Calculated properties

| formula | case | theory | remark | result |
|---|---|---|---|---|
| Al–N bond cleavage in Al(OH)2(H2O)-NHAl(OH)2(H2O) (a cluster model of AlN) by Cl⁻ in aqueous solution | with 3 extra explicit water molecules and 1 M etchant, route where the new group first attaches to the metal | PBE0-D3(BJ)/SMD//B3LYP-D4 | this method missed its lab check; in ωB97M-V/SMD it lies below a neighboring minimum, so is no barrier from that side; includes the metal's uptake of water; the metal may hold too few waters; forms with a further bridge, which can be much lower, were left out | Gibbs energy of the first transition state relative to the separated reactants (Al-Cl forms, 25 °C) 11.7 kJ/mol |
| hydrolysis of the Si–N bond in the silicon nitride cluster model SiF3-N(SiH3)2 by water in aqueous solution | pure water, 3 explicit water molecules added, via the associative pathway | DLPNO-CCSD(T)/CBS//B3LYP-D4 plus ωB97M-V/SMD solvation | this method missed its lab check; no saddle was found, so a constrained structure stands in for it | Gibbs energy of the first transition state relative to the separated reactants (Si-O forms and H transfer, 25 °C) 33.0 kJ/mol |
| the aqueous oxidation of the Ge-Ge bond of GeH(GeH3)F-GeH3 (a cluster model of germanium) by HO2⁻ | 3 further explicit waters, etchant at 1 mol/L, multistep oxidation | ωB97M-V/C-PCM//B3LYP-D4 | this method missed its lab check; no saddle was found, so a constrained structure stands in for it; in ωB97M-V/SMD it lies below a neighboring minimum, so is no barrier from that side | Gibbs energy of the first transition state relative to the separated reactants (Ge-O forms, 25 °C) 24.2 kJ/mol |
| aqueous cleavage of the Si-O bond of Si(CH(CH3)2)(OH)2-OSiH3 (a cluster model of a low-k film or a silane's monolayer) by water | pure water, 3 explicit water molecules added, via the associative pathway | ωB97M-V/C-PCM//B3LYP-D4 | this method missed its lab check; in ωB97M-V/SMD it lies below a neighboring minimum, so is no barrier from that side | Gibbs energy of the first transition state relative to the separated reactants (Si-O forms and 2 H transfers, 25 °C) 111.6 kJ/mol; Gibbs energy of the second transition state relative to the separated reactants (Si-O breaks and H transfer, 25 °C) 113.9 kJ/mol |
| aqueous etch step in which H2O breaks the Si-O bond of SiH2(OSiH3)-OSiH3 (a cluster representing HSQ) | pure water, 3 explicit water molecules added, via the associative pathway | r2SCAN-D4/SMD//B3LYP-D4 | this method missed its lab check; in ωB97M-V/SMD it lies below a neighboring minimum, so is no barrier from that side; the vibrations don't confirm a saddle | Gibbs energy of the first transition state relative to the separated reactants (Si-O forms, 25 °C) 43.1 kJ/mol |
| Si–H oxidation reaction between SiF3-H and H2O2 in water | 1 M etchant, +3 explicit H2O, multi-step oxidation | PBE0-D3(BJ)/SMD//B3LYP-D4 | this method missed its lab check; no saddle was found, so a constrained structure stands in for it; in ωB97M-V/SMD it lies below a neighboring minimum, so is no barrier from that side | Gibbs energy of the first transition state relative to the separated reactants (Si-O forms and H transfer, 25 °C) 26.7 kJ/mol |
| reaction in which H2O2 oxidizes the Ge–Si bond of Ge(OSiH3)(SiH3)2-SiH3, a molecular model of SiGe underneath its native oxide, in water | 1 M etchant, +3 explicit H2O, multi-step oxidation | PBE0-D3(BJ)/SMD//B3LYP-D4 | this method missed its lab check; in ωB97M-V/SMD it lies below a neighboring minimum, so is no barrier from that side | Gibbs energy of the first transition state relative to the separated reactants (Si-O forms and H transfer, 25 °C) 64.5 kJ/mol |
| oxidation of the Ge–Ge bond in the germanium cluster model GeF3–GeH3 by HO2⁻ in aqueous solution | 1 M etchant, +3 explicit H2O, multi-step oxidation | ωB97M-V/C-PCM//B3LYP-D4 | this method missed its lab check; no saddle was found, so a constrained structure stands in for it; in ωB97M-V/SMD it lies below a neighboring minimum, so is no barrier from that side | Gibbs energy of the first transition state relative to the separated reactants (Ge-O forms, 25 °C) 18.2 kJ/mol |
| Ge-Ge bond cleavage by F⁻ in the germanium cluster model Ge(GeH3)F2-GeH3 in water | microsolvated by 3 extra waters, 1 mol/L etchant, associative route | LC-ωPBE-D3(BJ)/SMD//B3LYP-D4 | this method missed its lab check; no saddle was found, so a constrained structure stands in for it | Gibbs energy of the first transition state relative to the separated reactants (Ge-F forms, 25 °C) 36.1 kJ/mol |
| the aqueous cleavage of the Ge-Ge bond of GeH(GeH3)F-GeH3 (a cluster model of germanium) by HF2⁻ | 3 further explicit waters, etchant at 1 mol/L, associative path | LC-ωPBE-D3(BJ)/SMD//B3LYP-D4 | this method missed its lab check; no saddle was found, so a constrained structure stands in for it | Gibbs energy of the first transition state relative to the separated reactants (Ge-F forms, 25 °C) 43.1 kJ/mol; Gibbs energy of the second transition state relative to the separated reactants (Ge-Ge breaks, 25 °C) 155.0 kJ/mol |
| Si-H cleavage by H2O(l) in SiH(SiH3)2-H (cluster model for Si) | pure water, 3 explicit water molecules added, via the associative pathway | ωB97M-V/C-PCM//B3LYP-D4 | this method missed its lab check; in ωB97M-V/SMD it lies below a neighboring minimum, so is no barrier from that side | Gibbs energy of the first transition state relative to the separated reactants (Si-O forms and 2 H transfers, 25 °C) 130.8 kJ/mol |
| aqueous cleavage of the Si-O bond of Si(OSiH3)2(SiH3)-OSiH3 (a cluster model of silicon's native oxide) by F⁻ | microsolvated by 3 extra waters, 1 mol/L etchant, associative route | ωB97M-V/C-PCM//B3LYP-D4 | this method missed its lab check; in ωB97M-V/SMD it lies below a neighboring minimum, so is no barrier from that side | Gibbs energy of the first transition state relative to the separated reactants (Si-F forms, 25 °C) 35.1 kJ/mol |
| Si-N bond breaking by aqueous NH4⁺/HF2⁻ etchant in the Si nitride model cluster SiF3-N(SiH3)2 | 3 additional explicit water molecules, 1 M preassociated etchant, associative pathway | LC-ωPBE-D3(BJ)/SMD//B3LYP-D4 | this method missed its lab check; in ωB97M-V/SMD it lies below a neighboring minimum, so is no barrier from that side | Gibbs energy of the first transition state relative to the separated reactants (Si-F forms, 25 °C) 33.0 kJ/mol |
| the aqueous oxidation of the Si-H bond of Si(OSiH3)3-H (a cluster model of silicon's native oxide) by peracetic acid | 3 further explicit waters, etchant at 1 mol/L, multistep oxidation | LC-ωPBE-D3(BJ)/SMD//B3LYP-D4 | this method missed its lab check; in ωB97M-V/SMD it lies below a neighboring minimum, so is no barrier from that side | Gibbs energy of the first transition state relative to the separated reactants (Si-O forms and H transfer, 25 °C) 72.0 kJ/mol |
| Ge-Ge scission by H2O(l) (Ge model cluster: GeH(GeH3)F-GeH3) | pure water, 3 explicit water molecules added, via the associative pathway | ωB97M-V/SMD//B3LYP-D4 | this method missed its lab check; no saddle was found, so a constrained structure stands in for it; in ωB97M-V/SMD it lies below a neighboring minimum, so is no barrier from that side | Gibbs energy of the first transition state relative to the separated reactants (Ge-O forms, 25 °C) 19.2 kJ/mol |
| aqueous oxidation of the Si-H bond of Si-H at a corner of a ten-atom cage cut from silicon and capped with H, as on a (111) face (a cluster model of silicon) by H2O2 | 1 M etchant, +3 explicit H2O, multi-step oxidation | PBE0-D3(BJ)/SMD//B3LYP-D4 | this method missed its lab check; in ωB97M-V/SMD it lies below a neighboring minimum, so is no barrier from that side | Gibbs energy of the first transition state relative to the separated reactants (Si-O forms and 2 H transfers, 25 °C) 98.8 kJ/mol |
| aqueous reaction in which ethaneperoxoic acid oxidizes Si(OH)3-H at its Si–H bond | 1 M etchant, +3 explicit H2O, multi-step oxidation | ωB97M-V/C-PCM//B3LYP-D4 | this method missed its lab check; in ωB97M-V/SMD it lies below a neighboring minimum, so is no barrier from that side | Gibbs energy of the first transition state relative to the separated reactants (Si-O forms and H transfer, 25 °C) 70.4 kJ/mol |
| wet-chemical oxidation of the Ge-H bond in GeH(GeH3)F-H (cluster model for Ge) with aqueous PAA (peracetic acid) | 1 M etchant, +3 explicit H2O, multi-step oxidation | LC-ωPBE-D3(BJ)/SMD//B3LYP-D4 | this method missed its lab check; no saddle was found, so a constrained structure stands in for it | Gibbs energy of the first transition state relative to the separated reactants (Ge-O forms, 25 °C) 29.5 kJ/mol |
| reaction SiF3-SiH3 + HF2⁻ (Si-Si cleavage, aqueous, Si cluster model) | microsolvated by 3 extra waters, 1 mol/L etchant, associative route | DLPNO-CCSD(T)/CBS//B3LYP-D4 plus ωB97M-V/SMD solvation | this method missed its lab check; in ωB97M-V/SMD it lies below a neighboring minimum, so is no barrier from that side | Gibbs energy of the first transition state relative to the separated reactants (Si-F forms, 25 °C) 19.6 kJ/mol |
| aqueous cleavage of the Si-F bond of Si(OSiH3)3-F (a cluster model of fluorinated SiO2) by H3PO4 | microsolvated by 3 extra waters, 1 mol/L etchant, associative route | ωB97M-V/C-PCM//B3LYP-D4 | this method missed its lab check; in ωB97M-V/SMD it lies below a neighboring minimum, so is no barrier from that side | Gibbs energy of the first transition state relative to the separated reactants (Si-O forms, 25 °C) 48.1 kJ/mol |
| the aqueous cleavage of the Si-Br bond of SiH3-Br by water (helped by HF) | 3 further explicit waters, etchant at 1 mol/L, associative path | PBE0-D3(BJ)/SMD//B3LYP-D4 | this method missed its lab check; no saddle was found, so a constrained structure stands in for it | Gibbs energy of the first transition state relative to the separated reactants (Si-O forms, 25 °C) 29.5 kJ/mol |
| aqueous cleavage of the Ge-Si bond of Ge(OSiH3)2(SiH3)-SiH3 (a cluster model of SiGe under its native oxide) by HF | microsolvated by 3 extra waters, 1 mol/L etchant, associative route | ωB97M-V/C-PCM//B3LYP-D4 | this method missed its lab check; in ωB97M-V/SMD it lies below a neighboring minimum, so is no barrier from that side | Gibbs energy of the first transition state relative to the separated reactants (Ge-F forms and 2 H transfers, 25 °C) 52.3 kJ/mol |
| the aqueous oxidation of the Si-H bond of Si(OH)F2-H by HO2⁻ | 3 further explicit waters, etchant at 1 mol/L, multistep oxidation | DLPNO-CCSD(T)/CBS//B3LYP-D4 plus ωB97M-V/SMD solvation | this method missed its lab check; the vibrations don't confirm a saddle | Gibbs energy of the first transition state relative to the separated reactants (Si-O forms, 25 °C) 28.6 kJ/mol |
| reaction in water in which peracetic acid oxidizes the Si–Si bond of SiH2(OH)–SiH3 (a molecular model of silicon) | 1 M etchant, +3 explicit H2O, multi-step oxidation | r2SCAN-D4/SMD//B3LYP-D4 | this method missed its lab check; in ωB97M-V/SMD it lies below a neighboring minimum, so is no barrier from that side | Gibbs energy of the first transition state relative to the separated reactants (Si-O forms and 2 H transfers, 25 °C) 52.3 kJ/mol |